Calculations on Mn in an interstitial position in diamond-cubic germanium [Fd-3m] (at the measured lattice, charge +1, spin 2, about C3v symmetry, nucleus: Ge with 4 Ge at 2.43 to 2.44 Å, 5.02 Å from the atom with the most spin, mean of 3 alike) with r²SCAN on HSE06 geometries (remark: the isotropic part lacks core polarization) yield an isotropic ⁷³Ge hyperfine constant of -2.26 MHz and a ⁷³Ge dipolar hyperfine constant T (A∥ = a_iso + 2T) of -0.32 MHz.